First-principles data

Crystal; Space group; System; Theory; Result
MoPt2Se8V; #10; -; HSE06 hybrid DFT; "density of states within about 0.4 eV of the Fermi level 0.272 states/eV per atom; spin polarisation near the Fermi level 44.71 %; largest spin moment on one atom 1.829 μB"
La2Mo2C3; C2/m; +3% biaxial strain in the (100) plane, other dimensions held; r2SCAN meta-GGA; "energy relative to the unstrained cell 22.93 meV/atom; mean in-plane stress, positive in tension 6.939 GPa"